Calculations on RbLiCl2 (Cmcm) with r²SCAN+D3(BJ) yield a formation energy of -2.2 eV atom⁻¹.

With HSE, we obtain for BaNiAs2 (Cmcm) a formation energy of -0.8 eV atom⁻¹.